Ta2Nb2Ru (I4/mmm), (110) facet, 4.5 Å thick by r²SCAN+rVV10 -> specific surface energy 2.87 J m⁻²
zinc selenide (P4_2/mnm) by MVS -> onset energy of strong light absorption (abs. coeff. 10/μm) 4.175 eV, reflectivity R(λ = 589 nm) 17.11 %, refractive index n (λ = 589 nm) 2.411, extinction coefficient k at 589 nm 0.000, refractive index n (λ = 193 nm) 2.296, extinction coefficient k at 193 nm 1.765 [experiment: ZnSe (cubic, F-43m): refractive index 2.6 (single crystal, at 633 nm)]
MoRh5Ga4 (P4/mmm) by PET-OMAD-S (machine-learned potential) (remark: without LO-TO splitting) -> ω_max(Γ) 236 cm-1
InAl4AsPSb3 (Cm) by PET-MAD-S 1.6+D3(BJ) (machine-learned potential) -> B_0 58 GPa
CdZn4S2Te3 (Cm), (010) facet, 6.2 Å thick by r2SCAN -> specific surface energy 0.36 J m⁻²
CuNiO2, (100) film, about 7 Å thick (on the ordered crystal's own axes), with Na for the outermost Cu by r2SCAN -> magnetic moment 0.12 Bohr magnetons per atom
beta-magnesium molybdate (C2/m), P substituting for Mg (P_Mg) (site 1 of 2), doped with 12.5% phosphorus by B3LYP (remark: doubtful: differences from other cells or methods may come from unequal k-meshes, smearings or other settings) -> largest atomic spin magnetic moment 0.470 Bohr magnetons
IrNi5Zn4 (P4/mmm), (101) surface, 10.4 Å film by PBEsol -> vacuum work function 4.44 eV
In3Al2AsSb4 (C2), (100) facet, 14.9 Å thick by LDA -> CBM depth below vacuum 4.20 eV
YCo4Ga8 (I4/mmm) by LDA -> D(E) averaged from about 0.4 eV below to about 0.4 eV above E_F 0.732 states/eV per atom
CaAgF4 (I41/a), (110) surface, 8.1 Å film by PBEsol (remark: doubtful: the cells may differ in a second way, such as a distortion that only some of them made, so their differences needn't come from the stated change) -> specific surface energy 0.33 J m⁻²
ordered In0.875Ga0.125Se, neutral In vacancy (V_In) (site 3 of 3) in a sheet, 32-site supercell, all Δμ = 0 relative to the elemental phases by LDA (remark: doubtful: it includes the strain energy of another functional's geometry) -> defect formation energy 2.50 eV
scheelite-type yttrium orthovanadate by mBJ -> calculated maximum bandgap in the neighbourhood of the Fermi energy 3.584 eV, calculated electronic gap between occupied and empty levels 3.584 eV [experiment: YVO4 (I41/amd): band gap 3.5 eV (host of activated phosphor)]
Ba2IrAgN (P4/mmm), neutral Ir vacancy (V_Ir), 30-site supercell, all Δμ = 0 relative to the elemental phases by optB88-vdW (remark: doubtful: it includes the strain energy of another functional's geometry) -> defect formation energy 2.55 eV
PbSnTe2, slab cut parallel to the (11-20) plane, parent-cubic {110} orientation, thickness of about 9 Å, with replacement of the outermost tellurium by selenium by HISS -> CBM depth below vacuum 3.78 eV
Pd2Au8Ag, (110) film, about 8 Å thick (on the ordered crystal's own axes) by PBEsol -> calculated band-gap energy 0.00 eV
TaNbCrRu, (110) film, about 11 Å thick, with Mn for the outermost Cr by HSE06 -> vacuum work function 4.66 eV
CuAlTe2 (I-42d), Cd substituting for Cu, 1 in 8 by r2SCAN -> substitution energy E_sub 1.17 eV
Si5C (P-4m2), neutral Si vacancy (site 2 of 6), 48-atom cell, C-rich by HSE06 (remark: doubtful: it includes the strain energy of another functional's geometry) -> defect formation energy 3.03 eV
TiTa2NbMo4 (R-3m), neutral Nb vacancy, 32-atom cell, from the pure elements by rev-vdW-DF2 (remark: doubtful: it includes the strain energy of another functional's geometry) -> defect formation energy 4.32 eV
Gd2CoAl4Ge2 (I4/mmm), (100) facet, 4.1 Å thick by PBEsol -> vacuum work function 3.84 eV
vacancy-ordered double perovskite rubidium hexaiodopalladate, (111) facet, 12.8 Å thick by SCAN+rVV10 -> ionization potential 5.72 eV
CdGaBiTe (R3m) by r2SCAN -> average volume per atom 33.6 A^3/atom
KFe2Se3 (Cmcm), (110) facet, 6.9 Å thick by r2SCAN (remark: doubtful) -> vacuum work function 4.10 eV